Computed values

Crystal	Case	Theory	Remark	Result
hydroxylated monoclinic ZrO$_{2}$(-111) with a bridging OH coverage of 4.5 per nm², in which 3.0 OH per nm² have been replaced by Br	1.33 nm² surface cell	r²SCAN+rVV10	-	valence band maximum of the slab relative to vacuum -6.88 eV; absolute conduction band edge energy of the slab (vacuum scale) -3.38 eV
the reactant complex of the gas-phase abstraction TiCl4 + SiCl3 → TiCl3 + SiCl4	doublet	ωB97X-D3(BJ)	-	molar entropy at 298 K and 1 bar referenced to the isolated reactants -164.6 J/(mol K); Ti···Si separation in the additional bonding contact between the reactants 2.85 Å; Mayer bond order for the additional inter-reactant Ti-Si bond 0.37; q$_{Hirshfeld}$ (first reactant fragment) -0.06 e; N$_{α}$ − N$_{β}$ on the first reactant fragment 0.43
amorphous-phase Hf$_{2}$Si$_{2}$O$_{5}$N$_{2}$	reaction Si-O + H2O → Si-OH + H-O of one molecule with one Si-O bond, at one 1.59 Å bond picked as typical, with the attacked Si bonded to 3 O and 1 N, and the leaving O to 2 Si at an angle of 171° to the bond, before the molecule comes	r²SCAN+rVV10	a learned potential made the glass	QTAIM charge of the attacked Si center 3.22 e; QTAIM charge of the leaving O atom -1.65 e
V_O with added N near the a-Al$_{2}$O$_{3}$/a-InGaZn$_{4}$O$_{7}$ interface	distance from interface 1 into the amorphous Al$_{2}$O$_{3}$: 1.9 Å	HSE06 hybrid DFT	one site in one model	net spin moment of the cell at charge +4 1 μ_B; nearest-neighbor distance of the N atom, to O, charge state +4 1.301 Å; IAO-based partial atomic charge on N at total charge +4 0.15 e; maximum on-site spin moment from Hirshfeld partitioning, on N, charge state +4 0.54 μ_B